a shorted ferroelectric capacitor with P4mm PbZr₀.₅Ti₀.₅O₃(001) meeting the terminal Rh plane of RhAl(001) at both interfaces (16 cation planes thick, ending in (Zr,Ti)O2 below and PbO above, ordered alloy, CsCl-type RhAl strained to fit the film, abrupt single-domain model, polarized toward the top interface, planes counted from the interface that the polarization points away from) was studied in r2SCAN+rVV10 (remark: not checked against measurements; the electrode is strained by up to 5.2%), where its density of states at the Fermi level in cation plane 13 equals 0.00084 per eV per cation, its density of states at the Fermi level in cation plane 14 equals 0.0063 per eV per cation, its density of states at the Fermi level in cation plane 15 equals 0.021 per eV per cation and its density of states at the Fermi level in cation plane 16 equals 0.25 per eV per cation.